[r²SCAN] MgO3Zn2 [Imm2, #44], (010) slab, 14.7 Å slab: ionization potential = 6.3 eV
[revPBE] Al3PAsSb [Cm], (010) surface, 8.2 Å film: ionization potential = 5.1 eV
[GGA-PBE] Cd2MgTe3 [P3m1, #156], (11-20) slab, 4.7 Å slab: ionization potential = 5.6 eV
[GGA-PBEsol] N2OTi2 [Cmc2_1, #36], (110) slab, 10.3 Å slab: ionization potential = 4.7 eV
[GGA-PBE] CsI [Fm-3m], (001) surface, 3.8 Å film: ionization potential = 5.3 eV [measured: CsI (Pm-3m): ionisation energy = 6.45 eV (photoelectric threshold)]
[HSE06@PBE] 2H-silicon carbide, (10-10) slab, H-terminated 10.7 Å slab: ionization potential = 5.5 eV
[GGA-PBE] SiSn [P3m1, #156], (11-20) slab, H-terminated 6.4 Å slab: ionization potential = 4.8 eV
[HSE] Bi2Se2Te, ultrathin sheet: ionization potential = 6.4 eV
[GGA-PBEsol] AlIn2P3 [I-4m2, #119], (100) slab, 4.1 Å slab: ionization potential = 5.5 eV
[r²SCAN] wurtzite aluminum nitride, (10-10) slab, 16.3 Å slab: ionization potential = 5.8 eV [measured: AlN (P63mc): ionisation energy = 9.5 eV (air-exposed epitaxial film, unchanged after sputter and anneal, synchrotron ARUPS)]
[r²SCAN] manganese tungstate [P2/c, #13], (001) slab, 5.0 Å slab: ionization potential = 6.2 eV
[revPBE] Ge2S5Sc2, ultrathin sheet: ionization potential = 6.1 eV
[LDA] As4Ga5P [R3m, #160], (11-20) slab, 8.1 Å slab: ionization potential = 5.1 eV
[GGA-PBEsol] GeSb2Se2Te2 [R3m, #160], ultrathin sheet, 1L (remark: doubtful): ionization potential = 4.3 eV
[r²SCAN] Al2AsN [Cm, #8], (010) slab, 7.1 Å slab: ionization potential = 4.6 eV
[GGA-PBEsol] 2H-aluminum phosphide, (10-10) slab, 16.7 Å slab: ionization potential = 5.7 eV